First-principles data

When monoclinic Sr2Ru3O10 in C2/m, #12 is calculated with r²SCAN, the cell volume per atom is 13 A^3/atom.
When cubic CsMgAlF6 in F-43m, #216 is calculated with r²SCAN, the density is 3.94 g cm⁻³, the decomposition energy ΔE_d (compound minus competing phases) is 214 meV/atom and the cohesive energy is 4.79 eV atom⁻¹.
We ran r²SCAN on orthorhombic TiNbF8 in Cmmm, #65 and found that its magnetic moment is 0.0 μB/atom.
We ran r²SCAN+rVV10 on orthorhombic Cs2Cd3Se4 in Ibam, #72 and found that its cell volume per atom is 32 A^3/atom.